Calculated properties

| Compound | System | Functional | Remark | Relative energy ΔE referenced to 0.5 perovskite SrTiO3 and 0.5 perovskite SrZrO3 [meV per formula unit] |
|---|---|---|---|---|
| a (111) superlattice of perovskite SrTiO3 and SrZrO3 | 1 and 1 cation planes in turn, stress-free | DFT-PBEsol | not checked against measurements | 63.7 |